- Nb3W in Fm-3m, spin-orbit: if heavy: Eliashberg theory (on r2SCAN's linear response, with PBEsol's spin-orbit correction) coherence length without defects in r2SCAN, with any correction for spin-orbit coupling 90 nm, spread of the superconducting gap over the Fermi surface in r2SCAN, with any correction for spin-orbit coupling 31 %, product of λ and the phonons' mean square energy in r2SCAN, with any correction for spin-orbit coupling 260 meV²
- HfNb4N in I4/mmm, spin-orbit: if heavy: Eliashberg theory (on r2SCAN's linear response, with PBEsol's spin-orbit correction) coherence length without defects in r2SCAN, with any correction for spin-orbit coupling 79 nm, spread of the superconducting gap over the Fermi surface in r2SCAN, with any correction for spin-orbit coupling 42 %, product of λ and the phonons' mean square energy in r2SCAN, with any correction for spin-orbit coupling 309 meV²